compound	space group	system	functional	remark	result	experiment
lithium zinc phosphide	F4̄3m, No. 216	(1 1 0) surface, 18.3 Å thin film	PBE0@PBE	-	calculated VBM–CBM gap 2.6 eV	bulk LiZnP (half-Heusler, F-43m): band gap 2.04 eV
Au₃Na	Fm3̄m, No. 225	-	GGA-PBEsol	doubtful: the cell and its end members may not have kept one structure	mixing energy relative to Au and Na in the Im3̄m structure -113.4 meV per atom	-
ferroelectric lithium tantalate	R3c, No. 161	(112̄0) surface, 7.8 Å thin film	GGA-PBE	-	electron affinity χ 3.9 eV	-
lead selenide	-	(001) film, thickness of about 9 Å, with substitution of the outermost Pb by Mg	WC	-	ionization potential 5.0 eV	-